Calculated properties

## CdZn5O6 [Cm], +2% uniaxial strain along [100], other dimensions held
PBE results
average nearest-neighbor distance ⟨d<sub>NN</sub>⟩: 2.026 Å
minimum first-shell distance around O: 1.985 Å
distance from oxygen to the furthest atom in its first coordination sphere: 2.223 Å

## ordered Ge<sub>0.5</sub>Si<sub>2.5</sub>N<sub>4</sub> [No. 6], strained +2.25% in shear between [010] and [001]
PBEsol results
average nearest-neighbor distance ⟨d<sub>NN</sub>⟩: 1.742 Å
minimum first-shell distance around N: 1.720 Å
distance from nitrogen to the furthest atom in its first coordination sphere: 1.833 Å

## Li4ZrS3O [Cmc21], on the lattice of Li4GeS3O
PBE results
average nearest-neighbor distance ⟨d<sub>NN</sub>⟩: 2.107 Å
average distance from the Zr site to its first coordination shell: 1.964 Å

## strontium zirconium oxide [No. 221], at the lattice parameters of SrRuO<sub>3</sub>
PBEsol results
average nearest-neighbor distance ⟨d<sub>NN</sub>⟩: 2.114 Å
mean bond length between the Zr site and its 6 nearest neighbours: 1.953 Å

## Au<sub>2</sub>BiAsO<sub>8</sub> [No. 5], at the lattice parameters of Au<sub>2</sub>SbAsO<sub>8</sub>
PBE results
average nearest-neighbor distance ⟨d<sub>NN</sub>⟩: 1.892 Å
mean bond length between the Bi site and its 4 nearest neighbours: 2.061 Å

## ZrSn<sub>2</sub>S<sub>6</sub> [No. 12], biaxially strained by -2.25% in the (001) plane, cell otherwise fixed
r²SCAN+D3(BJ) results
average nearest-neighbor distance ⟨d<sub>NN</sub>⟩: 2.538 Å
minimum first-shell distance around S: 2.534 Å
distance from sulfur to the furthest atom in its first coordination sphere: 2.583 Å

## CoNi<sub>4</sub>Si<sub>10</sub> [No. 12], biaxially strained by +1% in the (001) plane, cell otherwise fixed
PBEsol results
average nearest-neighbor distance ⟨d<sub>NN</sub>⟩: 2.322 Å
minimum first-shell distance around Ni: 2.326 Å
distance from nickel to the furthest atom in its first coordination sphere: 2.365 Å

## BiInSe2Te, sheet, -0.5% biaxial strain in its plane
PBEsol results
average nearest-neighbor distance ⟨d<sub>NN</sub>⟩: 2.826 Å
thickness between the outermost atoms: 6.991 Å
minimum first-shell distance around In: 2.689 Å
distance from indium to the furthest atom in its first coordination sphere: 2.689 Å

## Na5H7Se4O18 [P-1], +2.4% biaxial strain in the (010) plane, other dimensions held
r2SCAN results
average nearest-neighbor distance ⟨d<sub>NN</sub>⟩: 1.512 Å
minimum first-shell distance around Na: 2.290 Å
distance from sodium to the furthest atom in its first coordination sphere: 2.939 Å

## Cd<sub>2</sub>PCl, sheet, uniaxially strained in-plane by +1.6%, normal to a shortest lattice vector
PBE results
average nearest-neighbor distance ⟨d<sub>NN</sub>⟩: 2.564 Å
thickness between the outermost atoms: 3.807 Å
minimum first-shell distance around Cl: 2.759 Å
distance from chlorine to the furthest atom in its first coordination sphere: 2.819 Å
in-plane lateral strain: -1.204 %

## Nb<sub>3</sub>MoS<sub>7</sub>Se [No. 156], biaxially strained by +1.5% in the (0001) plane, cell otherwise fixed
PBE+D3(BJ) results
average nearest-neighbor distance ⟨d<sub>NN</sub>⟩: 2.470 Å
minimum first-shell distance around Se: 2.553 Å
distance from selenium to the furthest atom in its first coordination sphere: 2.553 Å

## VHfCN [No. 160], at the lattice parameters of TiHfCN
PBE results
average nearest-neighbor distance ⟨d<sub>NN</sub>⟩: 2.196 Å
mean bond length between the V site and its 6 nearest neighbours: 2.187 Å